Calculated properties

Compound & Symmetry & Method & Ruthenium electric field gradient (V$_{zz}$) [×10²¹ V/m²] & Ru quadrupolar asymmetry parameter η$_{Q}$ & Magnitude of the Ru quadrupole coupling constant [MHz] & Highest NQR transition frequency for Ru [MHz] & Silicon electric field gradient (V$_{zz}$) [×10²¹ V/m²] & Si quadrupolar asymmetry parameter η$_{Q}$ \\
\hline
RuLa$_{4}$Si & No. 15 & r2SCAN & 14.6 & 0.15 & 162 & 48.5 & 2.56 & 0.37 \\